Simulation summary

Ca4VMn2O10 in I4/mmm by PBE+U → largest spin moment on one atom 3.370 μB
Y3Co6Al2 in Im-3m by PBE → largest spin moment on one atom 0.880 μB
MnFeF4 in Cmmm by LDA+U → largest spin moment on one atom 4.529 μB
VSe in Cmcm, shear strain of +1.5% between the [010] and [001] directions by PBEsol → largest spin moment on one atom 2.006 μB, energy relative to the unstrained cell 1.328 meV/atom, shear stress 1.696 GPa
EuSnO2Cl2 in P4mm by r²SCAN → largest spin moment on one atom 6.118 μB
kalininite (ZnCr2S4), uniaxially strained by -0.5% along [001] by PBE → largest spin moment on one atom 2.683 μB, energy relative to the unstrained cell 0.118 meV/atom, uniaxial stress, positive in tension -0.441 GPa
CdMnSe2 in Cm by HSE06 → largest spin moment on one atom 4.432 μB
PdNiAg2 in Pmmm by RPBE → largest spin moment on one atom 0.458 μB